Calculated properties

Cd2Hg2Zn3Te7 (R3m) was studied in r2SCAN+rVV10, where its formation enthalpy equals -0.40 eV/atom.
Within HSE06, IrSnTe4 (C2/m) is found to have a formation enthalpy of -0.29 eV/atom.
CuAgLaY (#216) was studied in LDA, where its formation enthalpy equals -0.18 eV/atom.
SnCr3Ge2 (#191) was studied in TM, where its formation enthalpy equals 0.03 eV/atom.
Zn2AuZr3 (#123) was studied in PBEsol, where its formation enthalpy equals -0.36 eV/atom.
Within LDA, ZrLiNO (#59) (remark: doubtful: it includes the strain energy of another functional's geometry) is found to have a formation enthalpy of -2.44 eV/atom.
GaSc2 (#139) was studied in SCAN, where its formation enthalpy equals -0.48 eV/atom.
Within r²SCAN, Zn2SnSiAs4 (I-42m) is found to have a formation enthalpy of -0.26 eV/atom.
Within LDA, ordered Cd0.5Hg0.5S0.25Te0.75 (#160) (remark: doubtful: it includes the strain energy of another functional's geometry) is found to have a formation enthalpy of -0.25 eV/atom.
Within SCAN+rVV10, Ga3Ru4Mn (#166) (remark: not the ground state; doubtful: it includes the strain energy of another functional's geometry) is found to have a formation enthalpy of -0.33 eV/atom.
ordered Mg0.2Cd0.8Se (#82) was studied in r2SCAN+SOC, where its formation enthalpy equals -0.90 eV/atom.
Rb2Cs2OBr2 (#139) was studied in mBEEF, where its formation enthalpy equals -1.69 eV/atom.
LiCO3 (R-3c) was studied in MS2, where its formation enthalpy equals -1.38 eV/atom.
Bi4Pt4Ti2Hf (#121) was studied in WC (remark: doubtful: it includes the strain energy of another functional's geometry), where its formation enthalpy equals -0.45 eV/atom.
Mg3Sr3Ca5Ba (#35) was studied in r²SCAN, where its formation enthalpy equals -0.01 eV/atom.
Within r2SCAN+SOC, ordered LaCuGe0.5Si0.5 (#99) is found to have a formation enthalpy of -0.64 eV/atom.